{"formula": "cubic scandium trialuminide", "sg": "Pm-3m", "case": "unsupported (110) film with a thickness of 0.43 nm, made, 3 atomic planes thick, aluminum outermost on each side", "xc": "PBEsol on rescaled r²SCAN geometries", "remark": "functionals differ widely on its moments", "N(EF) [states/(eV atom)]": 0.847}
{"formula": "Au", "sg": "Fm-3m", "case": "free-standing 0.47 nm diameter [111] nanowire, 7 atoms per repeat", "xc": "PBEsol on rescaled r²SCAN geometries", "N(EF) [states/(eV atom)]": 1.00}